Compound & Space group & System & Method & Average electron effective mass [m_e] \\
\hline
ordered Mg0.2Cd0.2Zn0.6Se & #160 & using the MgCdZn3S5 cell parameters & PBEsol & 0.12 \\